First-principles data

## Cs3LiTi7O16 (P1), Ba on Cs's site, site 1a at 0.69 0.32 1.02
r²SCAN with HSE06 band edges results
remark: further charges may be stable
number of unpaired electrons in the +1 charge state: 0.00
number of unpaired electrons in the 0 charge state: 1